HfTe2, neutral Hf vacancy in a sheet, 36-atom cell, Hf-rich by GGA-PBEsol → E_form 4.43 eV
(001) m-HfO2 surface, 13.2 Å thick by LDA → IP 7.42 eV
(001) Ga2Ge2O7 surface in C2/c, 13.9 Å thick by HSE06@PBE → IP 8.74 eV
(0001) 4H-Ge surface in P63/mmc, slab thickness 13.1 Å, H-passivated by GGA-PBEsol → electron affinity χ 4.11 eV